amorphous InGaZnO4 with a low mass density of 5.53 g cm⁻³, O atom (bonded to 1 In, 1 Ga and 1 Zn; 2.24 Å from the defect) at interstitial H (charge -1; as a hydroxyl; nearest metals In at 2.5 Å, In at 2.7 Å, Ga at 2.9 Å, In at 3.0 Å and Ga at 3.0 Å)
functional: DFT-r2SCAN
remark: not checked against measurements; a learned potential made the glass; it may ionize in a larger cell; metals trap two of the electrons, and in HSE06 such forms are almost never as stable as charge +1; without the cell's charged background, about 0.2 eV higher per unit of positive charge; with the core hole its sign may differ
initial-state contribution to the O 1s binding energy shift from the average over O atoms in the defect-free film: 0.03 eV
initial-state O 1s core-level binding energy shift relative to the same atom in the defect-free structure: 0.24 eV